Q: What does MS2 give for Zn₆Se₅S (space group P31m) (remark: doubtful: it includes the strain energy of another functional's geometry)?
A: The ZnS–ZnSe mixing energy (P63mc endmembers as reference) is 4.027 meV/atom.